DFT results

r²SCAN+rVV10//rev-vdW-DF2 run on loss of one H atom from adsorbed N(CH3)2 to the surface, forming CH3NCH2* and H*, on Si-terminated MoSi2(112) in the tetragonal phase (remark: not checked against measurements) finished: reaction energy at infinite separation of the adsorbed species = 0.26 eV
r²SCAN+rVV10//rev-vdW-DF2 run on the reaction Ru(C2H5)Cp(CO)2* + O* → Ru(C2H5)Cp(CO)* + CO2* on Ru(0001) (remark: this method puts whole depositions too far uphill) finished: reaction energy at infinite separation of the adsorbed species = 0.79 eV